DFT results

With DFT-PBEsol, we obtain for HfAs (001) [Cmcm, No. 63] (4.4 Å slab) a surface energy σ of 1.41 J/m^2.
With DFT-PBEsol, we obtain for the (010) surface of MgHgZnS3 [Imm2] (8.0 Å film) a surface energy σ of 0.44 J/m^2.